Calculated properties

Within rVV10, C10H4F2O2Se (Pnma, No. 62) is found to have a conduction-band effective mass of 2.28 m₀.